Relaxed structures from a DFT study of the reaction MeOH → OMe* + H* (dissociative adsorption) on bare TiN(100)

They can include metastable forms and reference structures, such as a clean host or a free molecule. Learned potentials proposed many of the starting structures, and made any amorphous part.

A slab (CH4N52OTi52), relaxed in r2SCAN+rVV10 with the first 52 atoms held:
110
Lattice="10.77 0 0 0 10.77 0 0 0 22.5" pbc="T T F"
N 0 0 6
Ti 2.071 0.414 6
N 4.142 0.828 6
Ti 6.213 1.243 6
N 8.285 1.657 6
Ti 10.356 2.071 6
N 1.657 2.485 6
Ti 3.728 2.9 6
N 5.799 3.314 6
Ti 7.87 3.728 6
N 9.941 4.142 6
Ti 1.243 4.557 6
N 3.314 4.971 6
Ti 5.385 5.385 6
N 7.456 5.799 6
Ti 9.527 6.213 6
N 0.828 6.628 6
Ti 2.9 7.042 6
N 4.971 7.456 6
Ti 7.042 7.87 6
N 9.113 8.285 6
Ti 0.414 8.699 6
N 2.485 9.113 6
Ti 4.557 9.527 6
N 6.628 9.941 6
Ti 8.699 10.356 6
Ti 0 0 8.112
N 2.071 0.414 8.112
Ti 4.142 0.828 8.112
N 6.213 1.243 8.112
Ti 8.285 1.657 8.112
N 10.356 2.071 8.112
Ti 1.657 2.485 8.112
N 3.728 2.9 8.112
Ti 5.799 3.314 8.112
N 7.87 3.728 8.112
Ti 9.941 4.142 8.112
N 1.243 4.557 8.112
Ti 3.314 4.971 8.112
N 5.385 5.385 8.112
Ti 7.456 5.799 8.112
N 9.527 6.213 8.112
Ti 0.828 6.628 8.112
N 2.9 7.042 8.112
Ti 4.971 7.456 8.112
N 7.042 7.87 8.112
Ti 9.113 8.285 8.112
N 0.414 8.699 8.112
Ti 2.485 9.113 8.112
N 4.557 9.527 8.112
Ti 6.628 9.941 8.112
N 8.699 10.356 8.112
N 0.001 0.001 10.241
Ti 2.069 0.428 10.228
N 4.141 0.828 10.242
Ti 6.211 1.243 10.224
N 8.287 1.659 10.246
Ti 10.37 2.073 10.242
N 1.657 2.485 10.242
Ti 3.712 2.897 10.239
N 5.796 3.313 10.242
Ti 7.871 3.728 10.224
N 9.943 4.142 10.241
Ti 1.247 4.544 10.232
N 3.315 4.969 10.24
Ti 5.386 5.384 10.227
N 7.456 5.799 10.24
Ti 9.527 6.215 10.226
N 0.829 6.625 10.242
Ti 2.899 7.039 10.224
N 4.97 7.455 10.24
Ti 7.041 7.87 10.226
N 9.113 8.286 10.24
Ti 0.415 8.702 10.224
N 2.485 9.116 10.241
Ti 4.557 9.527 10.226
N 6.627 9.942 10.24
Ti 8.698 10.358 10.226
Ti 4.146 0.823 12.237
Ti 8.277 1.657 12.239
Ti 5.798 3.313 12.236
Ti 9.934 4.151 12.231
Ti 3.317 4.976 12.232
Ti 7.453 5.8 12.236
Ti 0.827 6.634 12.233
Ti 4.971 7.458 12.236
Ti 9.112 8.282 12.235
Ti 2.486 9.111 12.233
Ti 6.629 9.941 12.236
Ti -0.001 10.762 12.234
Ti 1.673 2.482 12.307
N 2.075 0.401 12.368
N 6.215 1.242 12.395
N 10.346 2.07 12.413
N 3.737 2.902 12.401
N 7.869 3.73 12.392
N 1.24 4.568 12.381
N 5.385 5.387 12.394
N 9.526 6.214 12.395
N 2.9 7.042 12.394
N 7.041 7.871 12.393
N 0.413 8.699 12.393
N 4.557 9.526 12.392
N 8.698 10.355 12.391
H 0.536 2.427 14.614
O 1.501 2.435 14.552
H 1.646 4.445 15.102
H 3.118 3.452 15.232
C 2.041 3.466 15.387
H 1.82 3.256 16.436

A slab (CH4N52OTi52), relaxed in r2SCAN+rVV10 with the first 52 atoms held:
110
Lattice="10.77 0 0 0 10.77 0 0 0 22.5" pbc="T T F"
N 0 0 6
Ti 2.071 0.414 6
N 4.142 0.828 6
Ti 6.213 1.243 6
N 8.285 1.657 6
Ti 10.356 2.071 6
N 1.657 2.485 6
Ti 3.728 2.9 6
N 5.799 3.314 6
Ti 7.87 3.728 6
N 9.941 4.142 6
Ti 1.243 4.557 6
N 3.314 4.971 6
Ti 5.385 5.385 6
N 7.456 5.799 6
Ti 9.527 6.213 6
N 0.828 6.628 6
Ti 2.9 7.042 6
N 4.971 7.456 6
Ti 7.042 7.87 6
N 9.113 8.285 6
Ti 0.414 8.699 6
N 2.485 9.113 6
Ti 4.557 9.527 6
N 6.628 9.941 6
Ti 8.699 10.356 6
Ti 0 0 8.112
N 2.071 0.414 8.112
Ti 4.142 0.828 8.112
N 6.213 1.243 8.112
Ti 8.285 1.657 8.112
N 10.356 2.071 8.112
Ti 1.657 2.485 8.112
N 3.728 2.9 8.112
Ti 5.799 3.314 8.112
N 7.87 3.728 8.112
Ti 9.941 4.142 8.112
N 1.243 4.557 8.112
Ti 3.314 4.971 8.112
N 5.385 5.385 8.112
Ti 7.456 5.799 8.112
N 9.527 6.213 8.112
Ti 0.828 6.628 8.112
N 2.9 7.042 8.112
Ti 4.971 7.456 8.112
N 7.042 7.87 8.112
Ti 9.113 8.285 8.112
N 0.414 8.699 8.112
Ti 2.485 9.113 8.112
N 4.557 9.527 8.112
Ti 6.628 9.941 8.112
N 8.699 10.356 8.112
N -0.001 0.001 10.24
Ti 2.07 0.414 10.226
N 4.142 0.829 10.242
Ti 6.211 1.258 10.239
N 8.284 1.657 10.239
Ti 10.352 2.071 10.224
N 1.659 2.486 10.241
Ti 3.741 2.902 10.228
N 5.799 3.314 10.242
Ti 7.857 3.726 10.232
N 9.94 4.142 10.242
Ti 1.247 4.557 10.224
N 3.315 4.971 10.241
Ti 5.387 5.37 10.241
N 7.456 5.798 10.241
Ti 9.528 6.213 10.226
N 0.829 6.628 10.24
Ti 2.901 7.043 10.226
N 4.972 7.453 10.245
Ti 7.041 7.869 10.223
N 9.112 8.285 10.24
Ti 0.414 8.7 10.226
N 2.486 9.114 10.241
Ti 4.557 9.529 10.224
N 6.627 9.945 10.242
Ti 8.698 10.355 10.226
Ti 0.001 0 12.235
Ti 4.138 0.825 12.237
Ti 8.291 1.654 12.232
Ti 1.655 2.484 12.233
Ti 9.948 4.143 12.233
Ti 3.307 4.971 12.234
Ti 7.465 5.807 12.231
Ti 0.827 6.629 12.235
Ti 4.97 7.462 12.239
Ti 9.114 8.288 12.235
Ti 2.485 9.113 12.236
Ti 6.627 9.942 12.236
Ti 5.795 3.298 12.307
N 2.07 0.414 12.392
N 6.215 1.234 12.4
N 10.356 2.071 12.395
N 3.714 2.896 12.369
N 7.882 3.731 12.381
N 1.243 4.557 12.392
N 5.384 5.395 12.411
N 9.529 6.215 12.393
N 2.898 7.043 12.392
N 7.044 7.873 12.392
N 0.414 8.7 12.393
N 4.556 9.526 12.394
N 8.7 10.356 12.393
O 5.759 3.461 14.551
H 5.795 4.424 14.631
H 7.761 3.199 15.082
H 6.686 1.786 15.217
C 6.764 2.86 15.376
H 6.578 3.09 16.427

A slab (CH4N52OTi52), relaxed in r2SCAN+rVV10 with the first 52 atoms held:
110
Lattice="10.77 0 0 0 10.77 0 0 0 22.5" pbc="T T F"
N 0 0 6
Ti 2.071 0.414 6
N 4.142 0.828 6
Ti 6.214 1.243 6
N 8.285 1.657 6
Ti 10.356 2.071 6
N 1.657 2.485 6
Ti 3.728 2.9 6
N 5.799 3.314 6
Ti 7.87 3.728 6
N 9.942 4.142 6
Ti 1.243 4.557 6
N 3.314 4.971 6
Ti 5.385 5.385 6
N 7.456 5.799 6
Ti 9.527 6.214 6
N 0.828 6.628 6
Ti 2.9 7.042 6
N 4.971 7.456 6
Ti 7.042 7.87 6
N 9.113 8.285 6
Ti 0.414 8.699 6
N 2.485 9.113 6
Ti 4.557 9.527 6
N 6.628 9.942 6
Ti 8.699 10.356 6
Ti 0 0 8.112
N 2.071 0.414 8.112
Ti 4.142 0.828 8.112
N 6.214 1.243 8.112
Ti 8.285 1.657 8.112
N 10.356 2.071 8.112
Ti 1.657 2.485 8.112
N 3.728 2.9 8.112
Ti 5.799 3.314 8.112
N 7.87 3.728 8.112
Ti 9.942 4.142 8.112
N 1.243 4.557 8.112
Ti 3.314 4.971 8.112
N 5.385 5.385 8.112
Ti 7.456 5.799 8.112
N 9.527 6.214 8.112
Ti 0.828 6.628 8.112
N 2.9 7.042 8.112
Ti 4.971 7.456 8.112
N 7.042 7.87 8.112
Ti 9.113 8.285 8.112
N 0.414 8.699 8.112
Ti 2.485 9.113 8.112
N 4.557 9.527 8.112
Ti 6.628 9.942 8.112
N 8.699 10.356 8.112
N -0.001 0 10.24
Ti 2.07 0.415 10.226
N 4.142 0.829 10.24
Ti 6.211 1.258 10.239
N 8.284 1.658 10.242
Ti 10.353 2.07 10.224
N 1.659 2.486 10.241
Ti 3.741 2.901 10.233
N 5.8 3.314 10.242
Ti 7.857 3.726 10.227
N 9.94 4.141 10.241
Ti 1.247 4.557 10.222
N 3.316 4.971 10.241
Ti 5.388 5.37 10.242
N 7.456 5.798 10.241
Ti 9.527 6.213 10.226
N 0.828 6.627 10.24
Ti 2.901 7.044 10.226
N 4.972 7.453 10.245
Ti 7.041 7.868 10.224
N 9.112 8.285 10.24
Ti 0.414 8.698 10.226
N 2.486 9.114 10.24
Ti 4.558 9.53 10.224
N 6.627 9.944 10.242
Ti 8.698 10.356 10.225
Ti 4.137 0.822 12.232
Ti 8.291 1.659 12.236
Ti 1.652 2.484 12.233
Ti 9.945 4.144 12.233
Ti 3.304 4.976 12.231
Ti 7.463 5.801 12.234
Ti 0.825 6.63 12.235
Ti 4.971 7.464 12.239
Ti 9.113 8.285 12.235
Ti 2.483 9.111 12.235
Ti 6.629 9.944 12.236
Ti 0 10.768 12.236
Ti 5.807 3.299 12.307
N 2.07 0.415 12.394
N 6.216 1.233 12.401
N 10.357 2.071 12.392
N 3.717 2.897 12.381
N 7.885 3.731 12.367
N 1.243 4.557 12.393
N 5.382 5.395 12.413
N 9.527 6.214 12.393
N 2.897 7.043 12.392
N 7.043 7.872 12.392
N 0.414 8.699 12.393
N 4.555 9.526 12.396
N 8.7 10.355 12.391
O 5.786 3.476 14.55
H 5.418 4.369 14.615
H 3.992 2.56 15.103
H 5.48 1.591 15.227
C 5.048 2.577 15.386
H 5.158 2.86 16.434

A slab (CH4N52OTi52), relaxed in r2SCAN+rVV10 with the first 52 atoms held:
110
Lattice="10.77 0 0 0 10.77 0 0 0 22.5" pbc="T T F"
N 0 0 6
Ti 2.071 0.414 6
N 4.142 0.828 6
Ti 6.213 1.243 6
N 8.285 1.657 6
Ti 10.356 2.071 6
N 1.657 2.485 6
Ti 3.728 2.9 6
N 5.799 3.314 6
Ti 7.87 3.728 6
N 9.941 4.142 6
Ti 1.243 4.557 6
N 3.314 4.971 6
Ti 5.385 5.385 6
N 7.456 5.799 6
Ti 9.527 6.213 6
N 0.828 6.628 6
Ti 2.9 7.042 6
N 4.971 7.456 6
Ti 7.042 7.87 6
N 9.113 8.285 6
Ti 0.414 8.699 6
N 2.485 9.113 6
Ti 4.557 9.527 6
N 6.628 9.941 6
Ti 8.699 10.356 6
Ti 0 0 8.112
N 2.071 0.414 8.112
Ti 4.142 0.828 8.112
N 6.213 1.243 8.112
Ti 8.285 1.657 8.112
N 10.356 2.071 8.112
Ti 1.657 2.485 8.112
N 3.728 2.9 8.112
Ti 5.799 3.314 8.112
N 7.87 3.728 8.112
Ti 9.941 4.142 8.112
N 1.243 4.557 8.112
Ti 3.314 4.971 8.112
N 5.385 5.385 8.112
Ti 7.456 5.799 8.112
N 9.527 6.213 8.112
Ti 0.828 6.628 8.112
N 2.9 7.042 8.112
Ti 4.971 7.456 8.112
N 7.042 7.87 8.112
Ti 9.113 8.285 8.112
N 0.414 8.699 8.112
Ti 2.485 9.113 8.112
N 4.557 9.527 8.112
Ti 6.628 9.941 8.112
N 8.699 10.356 8.112
N 10.769 0.006 10.243
Ti 2.063 0.443 10.222
N 4.14 0.83 10.24
Ti 6.21 1.247 10.231
N 8.292 1.662 10.249
Ti 10.382 2.104 10.236
Ti 3.693 2.896 10.218
N 5.799 3.314 10.245
Ti 7.905 3.733 10.227
N 9.942 4.143 10.239
Ti 1.221 4.525 10.23
N 3.31 4.968 10.243
Ti 5.393 5.382 10.228
N 7.461 5.799 10.244
Ti 9.535 6.186 10.23
N 0.829 6.619 10.249
Ti 2.897 7.034 10.229
N 4.971 7.453 10.24
Ti 7.045 7.871 10.23
N 9.116 8.283 10.241
Ti 0.415 8.698 10.229
N 2.483 9.117 10.243
Ti 4.555 9.526 10.23
N 6.628 9.944 10.24
Ti 8.7 10.366 10.227
N 1.656 2.487 10.274
Ti 4.141 0.83 12.233
Ti 8.276 1.658 12.242
Ti 5.805 3.317 12.229
Ti 3.316 4.971 12.233
Ti 7.459 5.799 12.242
Ti 0.825 6.635 12.243
Ti 4.972 7.454 12.237
Ti 9.113 8.289 12.233
Ti 2.487 9.1 12.233
Ti 6.63 9.943 12.237
Ti 0.001 10.765 12.233
N 2.073 0.397 12.34
N 10.353 2.061 12.349
N 1.252 4.567 12.347
N 6.212 1.245 12.391
N 3.737 2.905 12.351
N 7.857 3.725 12.355
N 5.387 5.383 12.388
N 9.526 6.228 12.36
N 2.902 7.041 12.39
N 7.043 7.872 12.389
N 0.415 8.699 12.392
N 4.555 9.527 12.389
N 8.698 10.358 12.389
Ti 9.937 4.147 12.451
Ti 1.666 2.487 12.598
H 9.866 4.162 14.207
O 1.65 2.347 14.413
H 0.838 0.563 15.051
C 0.864 1.636 15.315
H 10.609 2.026 15.321
H 1.279 1.716 16.325

A slab (CH4N52OTi52), relaxed in r2SCAN+rVV10 with the first 52 atoms held:
110
Lattice="10.77 0 0 0 10.77 0 0 0 22.5" pbc="T T F"
N 0 0 6
Ti 2.071 0.414 6
N 4.142 0.828 6
Ti 6.213 1.243 6
N 8.285 1.657 6
Ti 10.356 2.071 6
N 1.657 2.485 6
Ti 3.728 2.9 6
N 5.799 3.314 6
Ti 7.87 3.728 6
N 9.941 4.142 6
Ti 1.243 4.557 6
N 3.314 4.971 6
Ti 5.385 5.385 6
N 7.456 5.799 6
Ti 9.527 6.213 6
N 0.828 6.628 6
Ti 2.9 7.042 6
N 4.971 7.456 6
Ti 7.042 7.87 6
N 9.113 8.285 6
Ti 0.414 8.699 6
N 2.485 9.113 6
Ti 4.557 9.527 6
N 6.628 9.941 6
Ti 8.699 10.356 6
Ti 0 0 8.112
N 2.071 0.414 8.112
Ti 4.142 0.828 8.112
N 6.213 1.243 8.112
Ti 8.285 1.657 8.112
N 10.356 2.071 8.112
Ti 1.657 2.485 8.112
N 3.728 2.9 8.112
Ti 5.799 3.314 8.112
N 7.87 3.728 8.112
Ti 9.941 4.142 8.112
N 1.243 4.557 8.112
Ti 3.314 4.971 8.112
N 5.385 5.385 8.112
Ti 7.456 5.799 8.112
N 9.527 6.213 8.112
Ti 0.828 6.628 8.112
N 2.9 7.042 8.112
Ti 4.971 7.456 8.112
N 7.042 7.87 8.112
Ti 9.113 8.285 8.112
N 0.414 8.699 8.112
Ti 2.485 9.113 8.112
N 4.557 9.527 8.112
Ti 6.628 9.941 8.112
N 8.699 10.356 8.112
N 10.769 0.007 10.243
Ti 2.063 0.442 10.222
N 4.14 0.829 10.239
Ti 6.21 1.247 10.23
N 8.292 1.661 10.249
Ti 10.382 2.104 10.235
Ti 3.693 2.895 10.218
N 5.799 3.314 10.244
Ti 7.905 3.732 10.226
N 9.943 4.143 10.238
Ti 1.22 4.525 10.23
N 3.309 4.968 10.243
Ti 5.391 5.382 10.228
N 7.46 5.798 10.243
Ti 9.535 6.185 10.23
N 0.829 6.619 10.249
Ti 2.898 7.034 10.227
N 4.971 7.453 10.24
Ti 7.045 7.871 10.229
N 9.116 8.282 10.241
Ti 0.415 8.698 10.228
N 2.483 9.117 10.243
Ti 4.555 9.525 10.23
N 6.628 9.944 10.24
Ti 8.699 10.365 10.227
N 1.656 2.486 10.274
Ti 4.142 0.83 12.232
Ti 8.276 1.657 12.242
Ti 5.804 3.317 12.229
Ti 3.315 4.971 12.233
Ti 7.459 5.798 12.242
Ti 0.824 6.634 12.243
Ti 4.972 7.453 12.236
Ti 9.113 8.29 12.233
Ti 2.488 9.1 12.232
Ti 6.629 9.943 12.237
Ti 0.001 10.765 12.233
N 2.073 0.397 12.34
N 1.252 4.567 12.347
N 6.212 1.245 12.39
N 10.353 2.06 12.351
N 3.737 2.904 12.351
N 7.856 3.725 12.355
Ti 9.936 4.146 12.45
N 5.387 5.384 12.388
N 9.525 6.228 12.36
N 2.902 7.041 12.389
N 7.043 7.872 12.389
N 0.415 8.698 12.391
N 4.555 9.527 12.389
N 8.698 10.358 12.39
Ti 1.666 2.488 12.599
H 9.867 4.16 14.205
O 1.649 2.349 14.413
H 0.805 0.582 15.06
C 0.845 1.657 15.314
H 10.595 2.061 15.306
H 1.251 1.741 16.328

A slab (CH4N52OTi52), relaxed in r2SCAN+rVV10 with the first 52 atoms held:
110
Lattice="10.77 0 0 0 10.77 0 0 0 22.5" pbc="T T F"
N 0 0 6
Ti 2.071 0.414 6
N 4.142 0.828 6
Ti 6.213 1.243 6
N 8.285 1.657 6
Ti 10.356 2.071 6
N 1.657 2.485 6
Ti 3.728 2.9 6
N 5.799 3.314 6
Ti 7.87 3.728 6
N 9.941 4.142 6
Ti 1.243 4.557 6
N 3.314 4.971 6
Ti 5.385 5.385 6
N 7.456 5.799 6
Ti 9.527 6.213 6
N 0.828 6.628 6
Ti 2.9 7.042 6
N 4.971 7.456 6
Ti 7.042 7.87 6
N 9.113 8.285 6
Ti 0.414 8.699 6
N 2.485 9.113 6
Ti 4.557 9.527 6
N 6.628 9.941 6
Ti 8.699 10.356 6
Ti 0 0 8.112
N 2.071 0.414 8.112
Ti 4.142 0.828 8.112
N 6.213 1.243 8.112
Ti 8.285 1.657 8.112
N 10.356 2.071 8.112
Ti 1.657 2.485 8.112
N 3.728 2.9 8.112
Ti 5.799 3.314 8.112
N 7.87 3.728 8.112
Ti 9.941 4.142 8.112
N 1.243 4.557 8.112
Ti 3.314 4.971 8.112
N 5.385 5.385 8.112
Ti 7.456 5.799 8.112
N 9.527 6.213 8.112
Ti 0.828 6.628 8.112
N 2.9 7.042 8.112
Ti 4.971 7.456 8.112
N 7.042 7.87 8.112
Ti 9.113 8.285 8.112
N 0.414 8.699 8.112
Ti 2.485 9.113 8.112
N 4.557 9.527 8.112
Ti 6.628 9.941 8.112
N 8.699 10.356 8.112
N 10.769 0.001 10.234
Ti 2.068 0.414 10.219
N 4.141 0.828 10.239
Ti 6.209 1.266 10.219
N 8.285 1.657 10.237
Ti 10.353 2.071 10.217
N 1.662 2.486 10.238
Ti 3.755 2.909 10.226
Ti 7.841 3.726 10.224
N 9.938 4.142 10.238
Ti 1.252 4.557 10.229
N 3.317 4.972 10.24
Ti 5.389 5.364 10.214
N 7.455 5.797 10.241
Ti 9.521 6.213 10.23
N 0.828 6.629 10.236
Ti 2.908 7.042 10.227
N 4.974 7.45 10.241
Ti 7.039 7.863 10.229
N 9.112 8.286 10.236
Ti 0.414 8.702 10.218
N 2.485 9.114 10.236
Ti 4.558 9.524 10.231
N 6.627 9.948 10.237
Ti 8.7 10.356 10.218
N 5.798 3.315 10.282
Ti 0.001 0 12.231
Ti 4.121 0.804 12.233
Ti 8.313 1.655 12.231
Ti 1.645 2.467 12.228
Ti 9.969 4.134 12.229
Ti 3.218 4.962 12.227
Ti 7.547 5.817 12.231
Ti 0.808 6.639 12.233
Ti 4.959 7.554 12.23
Ti 9.115 8.303 12.231
Ti 2.469 9.115 12.232
Ti 6.641 9.956 12.227
N 3.711 2.895 12.346
N 2.066 0.414 12.389
N 6.222 1.224 12.383
N 10.357 2.066 12.388
N 7.885 3.731 12.352
N 1.24 4.553 12.404
N 9.532 6.217 12.402
N 2.896 7.046 12.388
N 7.045 7.875 12.391
N 0.413 8.703 12.388
N 4.551 9.535 12.405
N 8.706 10.355 12.386
Ti 5.828 3.181 12.498
N 5.377 5.44 12.522
H 5.387 5.236 13.532
O 5.726 3.318 14.378
H 5.248 1.436 15.09
H 3.942 2.64 15.171
C 5.031 2.503 15.267
H 5.312 2.732 16.302

A slab (CH4N52OTi52), relaxed in r2SCAN+rVV10 with the first 52 atoms held:
110
Lattice="10.77 0 0 0 10.77 0 0 0 22.5" pbc="T T F"
N 0 0 6
Ti 2.071 0.414 6
N 4.142 0.828 6
Ti 6.214 1.243 6
N 8.285 1.657 6
Ti 10.356 2.071 6
N 1.657 2.485 6
Ti 3.728 2.9 6
N 5.799 3.314 6
Ti 7.87 3.728 6
N 9.942 4.142 6
Ti 1.243 4.557 6
N 3.314 4.971 6
Ti 5.385 5.385 6
N 7.456 5.799 6
Ti 9.527 6.214 6
N 0.828 6.628 6
Ti 2.9 7.042 6
N 4.971 7.456 6
Ti 7.042 7.87 6
N 9.113 8.285 6
Ti 0.414 8.699 6
N 2.485 9.113 6
Ti 4.557 9.527 6
N 6.628 9.942 6
Ti 8.699 10.356 6
Ti 0 0 8.112
N 2.071 0.414 8.112
Ti 4.142 0.828 8.112
N 6.214 1.243 8.112
Ti 8.285 1.657 8.112
N 10.356 2.071 8.112
Ti 1.657 2.485 8.112
N 3.728 2.9 8.112
Ti 5.799 3.314 8.112
N 7.87 3.728 8.112
Ti 9.942 4.142 8.112
N 1.243 4.557 8.112
Ti 3.314 4.971 8.112
N 5.385 5.385 8.112
Ti 7.456 5.799 8.112
N 9.527 6.214 8.112
Ti 0.828 6.628 8.112
N 2.9 7.042 8.112
Ti 4.971 7.456 8.112
N 7.042 7.87 8.112
Ti 9.113 8.285 8.112
N 0.414 8.699 8.112
Ti 2.485 9.113 8.112
N 4.557 9.527 8.112
Ti 6.628 9.942 8.112
N 8.699 10.356 8.112
N 0 0.007 10.241
Ti 2.07 0.422 10.228
N 4.139 0.836 10.244
Ti 6.211 1.243 10.231
N 8.284 1.661 10.244
Ti 10.349 2.106 10.232
N 1.654 2.488 10.245
Ti 3.716 2.933 10.225
N 5.803 3.315 10.243
Ti 7.895 3.737 10.228
N 9.947 4.144 10.238
Ti 1.241 4.557 10.236
Ti 5.363 5.378 10.225
N 7.453 5.798 10.247
Ti 9.537 6.179 10.227
N 0.828 6.626 10.246
Ti 2.903 7.009 10.224
N 4.971 7.454 10.24
Ti 7.046 7.868 10.23
N 9.116 8.279 10.242
Ti 0.416 8.693 10.227
N 2.485 9.107 10.243
Ti 4.554 9.523 10.228
N 6.629 9.941 10.239
Ti 8.7 10.363 10.226
N 3.311 4.971 10.271
Ti 4.144 0.818 12.232
Ti 8.286 1.66 12.243
Ti 1.653 2.49 12.244
Ti 5.795 3.313 12.231
Ti 7.47 5.803 12.238
Ti 0.827 6.622 12.245
Ti 4.969 7.455 12.234
Ti 9.115 8.29 12.233
Ti 2.479 9.123 12.232
Ti 6.63 9.941 12.236
Ti 0 10.766 12.232
N 1.244 4.558 12.337
N 5.398 5.388 12.348
N 2.07 0.415 12.389
N 6.211 1.243 12.391
N 10.357 2.061 12.365
N 3.73 2.889 12.352
N 7.861 3.727 12.364
N 9.524 6.225 12.365
N 2.896 7.05 12.354
N 7.043 7.871 12.389
N 0.414 8.699 12.388
N 4.555 9.526 12.39
N 8.7 10.357 12.388
Ti 9.927 4.14 12.47
Ti 3.315 4.973 12.586
H 9.935 4.142 14.226
O 3.429 4.905 14.409
H 4.29 3.188 15.155
H 5.33 4.636 15.158
C 4.297 4.28 15.298
H 4.001 4.489 16.331
